According to r2SCAN+rVV10, the (112) surface plane of chalcopyrite-type CuPN2 (remark: may be polar) has a surface energy per unit area of 1.89 J/m^2.
At the DFT-r2SCAN level, the (10-1) surface plane of monoclinic VTi2O5 [C2/c, No. 15] shows a surface energy per unit area of 1.31 J/m^2.